formula & space group & theory & formation enthalpy [eV/atom] \\
\hline
titanium orthosilicate & F$\bar{4}$3m, no. 216 & r²SCAN & -3.11 \\